ordered Sn0.5Si0.5O2 (100) surface (space group P-42_1m, No. 113), 6.8 Å film by PBE0@PBE → calculated band gap 4.7 eV
magnesium metasilicate (space group R32, No. 155), v_O^0 (next to 2 Mg and 2 Si), 40-atom cell by HSE06@PBE → calculated widest gap near the Fermi level 3.853 eV, calculated gap between filled and empty levels 3.853 eV [expt.: undoped MgSiO3 (enstatite, Pbca): band gap = 8.8 eV (300 K, normal-incidence specular reflectance)]
NbS2ScSe2 (space group P3m1, No. 156), S_i^0, 24-atom cell, from the pure elements by PET-OMAD-S (machine-learned potential) (remark: doubtful: it includes the strain energy of another functional's geometry) → defect formation energy -0.7 eV
Ga5Al2PAs6 (space group R3m), neutral As vacancy (site 1 of 6), 42-atom cell by PBE → mean outward shift of the defect site's first shell of neighbours -0.175 Å, largest shift of a host atom 0.550 Å